DFT results

## Ag4S3 (I41/amd)
PET-OMat-S (machine-learned potential) results
elastic stiffness c11: 56.43 GPa
elastic stiffness c12: 33.19 GPa
elastic stiffness c13: 52.04 GPa
elastic stiffness c33: 94.52 GPa
elastic stiffness c44: -3.60 GPa

## YN2 (Fm-3m)
HSE06 hybrid DFT results
remark: doubtful: the cell is unstable against strain in DFT
elastic stiffness c11: -210.2 GPa
elastic stiffness c12: 305.8 GPa
elastic stiffness c44: 46.64 GPa

## La2TiZnTa2O2 (P-4m2)
DFT (PBEsol) results
remark: doubtful: the cell is unstable against strain in DFT
elastic stiffness c11: 67.48 GPa
elastic stiffness c12: 88.73 GPa
elastic stiffness c13: 51.53 GPa
elastic stiffness c33: 78.35 GPa
elastic stiffness c44: 21.78 GPa

## Y2TaNbSn2 (P-4m2)
PET-MAD-S 1.6 (machine-learned potential) results
remark: doubtful: the cell is unstable against strain in DFT
elastic stiffness c11: 99.19 GPa
elastic stiffness c12: 99.31 GPa
elastic stiffness c13: 44.48 GPa
elastic stiffness c33: 150.8 GPa
elastic stiffness c44: 43.47 GPa

## rhombohedral hafnium titanium molybdenum nitride (HfTi₂Mo₂N₅) (R-3m)
PET-OMat-S (machine-learned potential) results
elastic stiffness c11: 244.6 GPa
elastic stiffness c12: 61.10 GPa
elastic stiffness c13: 326.1 GPa
elastic stiffness c33: 261.5 GPa
elastic stiffness c44: 153.1 GPa

## rhombohedral cadmium silver arsenide (CdAg₄As₂) (R-3m)
PET-OMat-S (machine-learned potential) results
elastic stiffness c11: 91.61 GPa
elastic stiffness c12: 83.84 GPa
elastic stiffness c13: 51.03 GPa
elastic stiffness c33: 73.96 GPa
elastic stiffness c44: 3.31 GPa

## trigonal Pd-Ru-Sn compound PdRu₆Sn₄ (P3m1)
PET-OMat-S (machine-learned potential) results
elastic stiffness c11: 223.8 GPa
elastic stiffness c12: 169.2 GPa
elastic stiffness c13: 120.4 GPa
elastic stiffness c33: 247.7 GPa
elastic stiffness c44: 28.59 GPa

## trigonal SnCsPBr₆ (P312)
r2SCAN meta-GGA results
elastic stiffness c11: 16.37 GPa
elastic stiffness c12: 18.30 GPa
elastic stiffness c13: 9.25 GPa
elastic stiffness c33: 12.41 GPa
elastic stiffness c44: 4.46 GPa

## tetragonal Ni-In-Bi compound Ni₂InBi (P4mm)
PET-OMat-S (machine-learned potential) results
elastic stiffness c11: 99.43 GPa
elastic stiffness c12: 86.10 GPa
elastic stiffness c13: 72.17 GPa
elastic stiffness c33: 124.1 GPa
elastic stiffness c44: -58.32 GPa

## Fe8Sn (I4/mmm)
PET-OMat-S (machine-learned potential) results
elastic stiffness c11: 260.2 GPa
elastic stiffness c12: 24.13 GPa
elastic stiffness c13: 95.40 GPa
elastic stiffness c33: 176.0 GPa
elastic stiffness c44: 39.32 GPa

## hexagonal strontium ruthenium oxide (SrRuO₃) (P6₃mc)
MACE-MPA-0 (machine-learned potential) results
elastic stiffness c11: 101.9 GPa
elastic stiffness c12: 45.06 GPa
elastic stiffness c13: 14.47 GPa
elastic stiffness c33: 189.7 GPa
elastic stiffness c44: -9.08 GPa

## TaAuCu (P4/nmm)
PET-OMat-S (machine-learned potential) results
elastic stiffness c11: 232.3 GPa
elastic stiffness c12: 133.1 GPa
elastic stiffness c13: 125.8 GPa
elastic stiffness c33: 187.2 GPa
elastic stiffness c44: 38.89 GPa

## Mg2ScPd3 (P4/mmm)
DFT (PBEsol) results
remark: doubtful: the k-mesh, or the interpolation on it, may be too coarse
elastic stiffness c11: 117.1 GPa
elastic stiffness c12: 101.4 GPa
elastic stiffness c13: 114.7 GPa
elastic stiffness c33: 86.51 GPa

## cubic OsLiCs₂C₆N₆ (Fm-3m)
MACE-MPA-0 (machine-learned potential) results
elastic stiffness c11: 69.98 GPa
elastic stiffness c12: 29.68 GPa
elastic stiffness c44: -1.24 GPa

## rhombohedral nickel chloride (NiCl₃) (R-3)
r2SCAN+rVV10 results
elastic stiffness c11: 44.11 GPa
elastic stiffness c12: 54.28 GPa
elastic stiffness c13: 8.98 GPa
elastic stiffness c33: 29.71 GPa
elastic stiffness c44: -0.34 GPa
largest single-site spin moment (m_max): 0.941 μ_B

## Y2TaNbPb2 (P-4m2)
PET-MAD-S 1.6 (machine-learned potential) results
elastic stiffness c11: 92.06 GPa
elastic stiffness c12: 99.79 GPa
elastic stiffness c13: 41.10 GPa
elastic stiffness c33: 154.1 GPa
elastic stiffness c44: 38.40 GPa

## gamma-U
vdW-DF2 results
remark: doubtful: the cell is unstable against strain in DFT
elastic stiffness c11: 32.27 GPa
elastic stiffness c12: 115.1 GPa
elastic stiffness c44: 31.04 GPa

## tetragonal ordered Hf₀.₈Zr₀.₂Ag (P4/mmm)
r2SCAN meta-GGA results
elastic stiffness c11: 103.7 GPa
elastic stiffness c12: 131.0 GPa
elastic stiffness c13: 105.7 GPa
elastic stiffness c33: 158.7 GPa
elastic stiffness c44: 59.07 GPa

## cubic Ta-Rh compound TaRh (Pm-3m)
DFT-LDA results
remark: doubtful: the cell is unstable against strain in DFT
elastic stiffness c11: 137.8 GPa
elastic stiffness c12: 329.5 GPa
elastic stiffness c44: 51.03 GPa

## rhombohedral tungsten gallium carbide (W₂GaC) (R-3m)
DFT (PBEsol) results
remark: doubtful: the cell is unstable against strain in DFT
elastic stiffness c11: 121.7 GPa
elastic stiffness c12: 199.8 GPa
elastic stiffness c13: 215.2 GPa
elastic stiffness c33: 370.4 GPa
elastic stiffness c44: -155.9 GPa

## tetragonal cadmium palladium platinum germanide (CdPdPtGe₂) (I-4m2)
MACE-MPA-0 (machine-learned potential) results
remark: doubtful: it relaxed to a cell whose proportions differ from the given one's by over 8%
elastic stiffness c11: 62.61 GPa
elastic stiffness c12: 114.3 GPa
elastic stiffness c13: 82.80 GPa
elastic stiffness c33: 113.4 GPa
elastic stiffness c44: -20.02 GPa

## trigonal niobium chromium aluminum germanide (Nb₃CrAl₂Ge₂) (P3m1)
PET-OMat-S (machine-learned potential) results
remark: not the ground state
elastic stiffness c11: 152.4 GPa
elastic stiffness c12: 153.3 GPa
elastic stiffness c13: 80.28 GPa
elastic stiffness c33: 282.2 GPa
elastic stiffness c44: 29.17 GPa

## rhombohedral chromium niobium oxide (CrNbO₃) (R-3c)
PET-OMat-S (machine-learned potential) results
elastic stiffness c11: 249.8 GPa
elastic stiffness c12: 193.9 GPa
elastic stiffness c13: 148.4 GPa
elastic stiffness c33: 192.8 GPa
elastic stiffness c44: 55.43 GPa

## tetragonal lanthanum yttrium tantalum oxide (LaYTa₂O₈) (I-4)
MACE-MPA-0 (machine-learned potential) results
elastic stiffness c11: 210.9 GPa
elastic stiffness c12: 119.8 GPa
elastic stiffness c13: 75.44 GPa
elastic stiffness c33: 172.6 GPa
elastic stiffness c44: 30.00 GPa